Calculated properties

PBEsol run on Zr3Ir6Fe2Co in C2/m finished: mass density = 15.18 g/cc, mean NN distance = 2.705 Å, cell length a = 9.417 Å, lattice parameter b = 5.529 Å, cell parameter along the c axis = 6.717 Å, conventional-cell β = 91.52 deg
r2SCAN run on ScAuO in P4/nmm finished: mass density = 9.319 g/cc, mean NN distance = 2.329 Å, cell length a = 3.664 Å, cell parameter along the c axis = 6.846 Å, average Sc-site bond length (4 nearest neighbors) = 2.085 Å
HSE06 run on MgCdZn2S4 in I-42m finished: mass density = 3.747 g/cc, mean NN distance = 2.397 Å, cell length a = 5.576 Å, cell parameter along the c axis = 11.28 Å, mean interatomic distance between sulfur and its 4 nearest neighbouring atoms = 2.426 Å
HSE06 run on Ag2SiSe3 in C2/c finished: mass density = 5.223 g/cc, mean NN distance = 2.388 Å, cell length a = 11.85 Å, lattice parameter b = 7.663 Å, cell parameter along the c axis = 6.769 Å, conventional-cell β = 96.21 deg
r2SCAN run on Ag2Tl in Cm finished: mass density = 11.00 g/cc, cell length a = 11.10 Å, lattice parameter b = 3.083 Å
HSE06 run on In5Al3N8 in Cm finished: mass density = 5.957 g/cc, mean NN distance = 1.984 Å, cell length a = 22.01 Å, lattice parameter b = 3.344 Å, cell parameter along the c axis = 5.833 Å, conventional-cell β = 95.06 deg
r2SCAN run on NbSe in P-6m2 finished: mass density = 7.994 g/cc, mean NN distance = 2.641 Å, cell length a = 3.442 Å, cell parameter along the c axis = 3.479 Å, average Se-site bond length (6 nearest neighbors) = 2.641 Å
r2SCAN run on LiAlS2 in I-42d finished: mass density = 2.056 g/cc, mean NN distance = 2.305 Å, cell length a = 5.569 Å, cell parameter along the c axis = 10.21 Å, average Al-site bond length (4 nearest neighbors) = 2.260 Å